r²SCAN ΔSCF on r²SCAN+rVV10 geometries run on α-Al2O3 (0001) (hydroxylated, bridging OH: 15.3 nm⁻²), F atom (in F5Mo; bonded to Mo; accepting an H bond from O; one of 4 alike) of the adsorbed product of the step O-H* + MoF6 → O-MoF5* + HF, surface coverage 0.73 nm⁻² (remark: not checked against measurements; the product may have lower forms; less sure, as electrons probably drifted into a level that the hole pulls down) finished: ΔE_B(F 1s) relative to Mo-bonded F in MoF6 gas = -3.27 eV, screening contribution to the F 1s binding energy shift with respect to F bound to Mo in gaseous MoF6 = -1.02 eV
RPBE ΔSCF on r²SCAN+rVV10 geometries run on clean Mo(110), F atom (bonded to C, and to Mo of the surface; F-C 1.54 Å, F-surface Mo 2.28 Å) of intact adsorbed hexafluorobutadiene, surface coverage 0.89 nm⁻² (remark: not checked against measurements; at best metastable, as a reacted form is lower) finished: ΔE_B(F 1s) vs. C4F6(g) (F bound to C, 1.35 Å from its heavy neighbor) after adding the work function Φ of the adsorbate-free surface = -4.32 eV
PBEsol ΔSCF on r²SCAN+rVV10 geometries run on SiO2 (amorphous, dried, strained and exposed Si, free OH: 1.4/nm²), F atom (in ClF; bonded to Cl) of reacted ClF3 (split into ClFO (with O from the slab, with no bond to the surface) and 2 × F (on Si)), surface coverage 0.69 nm⁻² (remark: not checked against measurements; one small patch, and a learned potential made the glass; the surface is metastable, as it has a lower form; other products may be lower; less sure, as electrons probably drifted into a level that the hole pulls down) finished: core-level shift (CLS) of F 1s with respect to the mean over the distinct F atoms bound to Cl in the free ClF3 molecule = -0.59 eV
HSE06 ΔSCF on r²SCAN geometries run on 4H-SiC (P63mc), P–F complex (P_C–F_i), 4H polytype, charge 0, on the C site with 4 Si at 1.88 to 1.90 Å, atom: F with 3 Si at 1.88 to 2.01 Å, 1 P at 2.25 Å and 5 C at 2.28 to 2.34 Å, part of the defect (remark: such values missed their lab check, which had only other elements) finished: F 1s BE shift referenced to the fluorine-on-carbon defect with charge +1 = -2.61 eV
r²SCAN ΔSCF on r²SCAN+rVV10 geometries run on clean Cu(111), F atom (bonded to Ta; F-Ta 1.88 Å; one of 4 alike) of intact adsorbed TaF5, surface coverage 1.14 nm⁻² (remark: not checked against measurements) finished: ΔE_B(F 1s) vs. TaF5(g) (F bound to Ta, 1.84 Å from its heavy neighbor) after adding the work function Φ of the adsorbate-free surface = -3.79 eV, initial-state part of the F 1s shift (relative to F bonded to Ta in gaseous TaF5, 1.84 Å from its heavy neighbour, after adding the adsorbate-free surface's work function) = -1.01 eV, final-state (screening) part of the F 1s shift (relative to F bonded to Ta in gaseous TaF5, 1.84 Å from its heavy neighbour, after adding the adsorbate-free surface's work function) = -2.78 eV
r²SCAN ΔSCF on r²SCAN+rVV10 geometries run on hydroxylated m-HfO2(-111) with terminal and bridging OH coverages of 2.3 and 2.3 nm⁻², F atom (in FN; bonded to N) of reacted NF3 (split into FN (on O) and 2 × F (on Hf)), surface coverage 0.76 nm⁻² (remark: not checked against measurements; other products may be lower; less sure, as electrons probably drifted into a level that the hole pulls down) finished: ΔE_B(F 1s) relative to N-bonded F in NF3 gas = -4.08 eV, screening contribution to the F 1s binding energy shift with respect to F bound to N in gaseous NF3 = -2.54 eV
PBEsol ΔSCF on r²SCAN geometries run on alpha-CaF2, missing F atom, charge +1, atom: F with 4 Ca at 2.30 to 2.50 Å, 2.5 Å from the defect (remark: such values missed their lab check, which had only other elements) finished: E_B(F 1s) − E_B(F 1s, perfect crystal) = 0.63 eV
PBEsol ΔSCF on r²SCAN geometries run on Si, C–F complex (C_Si–F_i), charge -1, atom: F with 2 Si at 1.89 to 2.01 Å, part of the defect (remark: such values missed their lab check, which had only other elements; one k-point can split like atoms by about 0.3 eV) finished: F 1s BE shift referenced to the F_i defect with charge +1 = -3.44 eV
r²SCAN ΔSCF on r²SCAN+rVV10 geometries run on Ru(0001), with a full layer of H in fcc hollows, F atom (in C2H2F3O2; bonded to C; one of 3 alike) of reacted CF3COOH (turned into C2H2F3O2 (with H from the slab, on Ru)), coverage 0.99 per nm² (remark: not checked against measurements; other products may be lower) finished: F 1s core-electron binding energy shift (ΔCEBE) relative to F bound to C in an isolated CF3COOH molecule once the adsorbate-free substrate's work function is added = -1.84 eV, initial-state contribution to the F 1s core-level shift relative to F bonded to C in gas-phase CF3COOH, with the work function of the adsorbate-free surface added = -0.14 eV, F 1s BE shift due to final-state effects, referenced to F bound to C in CF3COOH vapor (WF of the adsorbate-free surface added to the BE) = -1.70 eV
r²SCAN ΔSCF on r²SCAN+rVV10 geometries run on bare (100) face of TiN, F atom (bonded to Hf, and to Ti of the surface; one of 4 alike) of intact adsorbed HfF4, surface coverage 0.86 nm⁻² (remark: not checked against measurements) finished: F 1s core-electron binding energy shift (ΔCEBE) relative to F bound to Hf in an isolated HfF4 molecule once the adsorbate-free substrate's work function is added = -3.99 eV, initial-state contribution to the F 1s core-level shift relative to F bonded to Hf in gas-phase HfF4, with the work function of the adsorbate-free surface added = -1.27 eV, F 1s BE shift due to final-state effects, referenced to F bound to Hf in HfF4 vapor (WF of the adsorbate-free surface added to the BE) = -2.72 eV
RPBE ΔSCF on r²SCAN+rVV10 geometries run on bare C54-TiSi2(001), F atom (bonded to C, and to Ti of the surface) of intact adsorbed CHF3, coverage 0.64 per nm² (remark: not checked against measurements; the thin slab distorts; the surface is metastable, as it has a lower form) finished: F 1s core-electron binding energy shift (ΔCEBE) relative to F bound to C in an isolated CHF3 molecule once the adsorbate-free substrate's work function is added = -2.12 eV
RPBE ΔSCF on r²SCAN+rVV10 geometries run on bare Pnma-NiSi(010) (shortest cell edge along b), F atom (in F5W; bonded to W, and to Si of the surface) of reacted WF6 (split into F5W (on Si) and F (on Si)), surface coverage 0.89 nm⁻² (remark: not checked against measurements; the thin slab distorts; the surface is metastable, as it has a lower form; other products may be lower) finished: F 1s core-electron binding energy shift (ΔCEBE) relative to F bound to W in an isolated WF6 molecule once the adsorbate-free substrate's work function is added = -2.62 eV